First-principles data

Compound & Space group & System & Functional & Remark & Static permittivity & experiment \\
\hline
GaAlO$_{3}$ & No. 8 & - & DFT (r2SCAN) & - & 5.6 & - \\
LaZrNO$_{2}$ & No. 24 & - & DFT (PBEsol) & - & 49.3 & - \\
Ca$_{2}$LaTaO$_{6}$ & No. 148 & - & DFT (PBEsol) & - & 29.1 & Ca2LaTaO6 (P21/c): static permittivity = 23 (ceramic, at microwave frequency) \\
Zn$_{3}$CdSSe$_{2}$Te & No. 1 & -0.8% [001] uniaxial strain & DFT (PBEsol) & doubtful & 10.9 & - \\